First-principles data

According to PBEsol, Ga2MgN4Si in I-42m (+1.5% biaxial strain in the (001) plane) has a lowest ω_opt(Γ) (< 0 if imaginary) of 202.8 1/cm, an average lattice thermal conductivity at room temperature of 67.84 W m⁻¹ K⁻¹, a phonon thermal conductivity perpendicular to the c-axis at room temperature of 70.36 W m⁻¹ K⁻¹, a phonon thermal conductivity along the c-axis at room temperature of 62.79 W m⁻¹ K⁻¹ and a mean κ_lat of the monoisotopic crystal at room temperature of 71.81 W m⁻¹ K⁻¹. According to PBEsol, FrK2O4Ta in I-42m has a lowest ω_opt(Γ) (< 0 if imaginary) of 47.37 1/cm, an average high-frequency dielectric constant of 2.898, a long-wavelength refractive index n∞ averaged over polarisation directions of 1.702 and a ne − no of -0.008. According to r2SCAN, BaGeLi2O4 in I-42m has an a-axis length of 5.392 Å, a c of 7.150 Å, a calculated density of 4.598 g/cm^3 and a mean nearest-neighbor separation of 1.958 Å. According to HSE06, ordered Rb0.5K0.5O in C2/c (+1.5% uniaxial strain along [001]) has a theoretical direct band gap of 3.710 eV, a total energy per atom referenced to zero strain of 0.471 meV/atom and an axial stress under uniaxial loading (tensile positive) of 0.490 GPa.